First-principles data

- (001)-oriented Y2PdN surface [Cmcm]: LDA vacuum work function 3.2 eV
- (100)-oriented RbAgMgSnO4 surface [P21/c]: r2SCAN vacuum work function 1.5 eV
- (100)-oriented NiCrO2 surface [P21/m]: r2SCAN vacuum work function 4.3 eV
- Ti3Ta2Ir3O [P63/mcm], (11-22) surface: PBEsol vacuum work function 4.3 eV
- (111)-oriented Heusler Co2NbGa surface: r2SCAN vacuum work function 4.8 eV
- V4N5 [I4/m], (310) surface: r2SCAN vacuum work function 4.3 eV
- TaW2Mo2 [R-3m], (12-35) surface: r2SCAN vacuum work function 4.1 eV
- (10-10)-oriented Zr3SnC2 surface [P63/mmc]: r2SCAN vacuum work function 3.6 eV
- (0001)-oriented Ba4ScHfTa2O12 surface [R-3m]: r2SCAN vacuum work function 3.1 eV
- (131)-oriented La6AgSb5 surface [C2/m]: r2SCAN vacuum work function 3.3 eV
- (11-20)-oriented Zr2CuN surface [P63/mmc]: r2SCAN vacuum work function 3.1 eV
- Sc2Ru3Ga [Cmmm], (111) surface: r2SCAN vacuum work function 4.2 eV
- MgCoSi [P4/nmm], (001) surface, no spin: r2SCAN vacuum work function 3.4 eV
- (10-10)-oriented MAX-phase Hf2AlC surface: r2SCAN vacuum work function 3.9 eV
- (001)-oriented Mn7Si2B6 surface [I-4m2]: r2SCAN vacuum work function 4.2 eV
- (01-15)-oriented Zr3B4C surface [R-3m]: r2SCAN vacuum work function 3.7 eV